First-principles data

r²SCAN+rVV10 run on a-As15Ge26Se59 (remark: a learned potential made the glass) finished: average BEC of As = 1.04 e, average BEC of Ge = 2.34 e, average BEC of Se = -1.29 e
r²SCAN+rVV10 run on amorphous B58Si27Al15 oxide (remark: a learned potential made the glass) finished: density (d) = 2.123 g cm⁻³, Young's modulus E = 39.973 GPa, average cation coordination number = 3.435, average distance between bonded atoms = 1.514 Å, formation energy per atom = -2.727 eV atom⁻¹
r²SCAN+rVV10 run on a-Ti0.48Ta0.25Hf0.07Te0.2O2.125 (remark: a learned potential made the glass; this method failed its lab check; its conductivities tend to be low) finished: Allen-Feldman thermal conductivity at 300 K = 0.726 W/(m K), thermal diffusivity κ/(ρc) at 300 K = 0.317 mm²/s
r²SCAN+rVV10 run on amorphous Si92Ca8 oxynitride with 28% N (remark: a learned potential made the glass) finished: glass-limit thermal conductivity at 300 K from Cahill's formula = 1.2 W/(m K), κ_min (Cahill-Pohl, high-T limit) = 1.4 W/(m K), longitudinal wave velocity = 6.79 km s⁻¹, transverse acoustic velocity = 4.01 km s⁻¹